{"formula": "bismuth oxide", "sg": "P2_1/c, #14", "xc": "r2SCAN meta-GGA", "rms displacement u_rms of Bi along [100] at T = 298 K [Å]": 0.102, "rms vibrational amplitude of Bi in the b direction at 298 K [Å]": 0.099, "rms vibrational amplitude of bismuth in the c direction at 298 K [Å]": 0.099, "rms displacement u_rms of O along [100] at T = 298 K [Å]": 0.137, "rms vibrational amplitude of O in the b direction at 298 K [Å]": 0.107, "rms vibrational amplitude of oxygen in the c direction at 298 K [Å]": 0.112}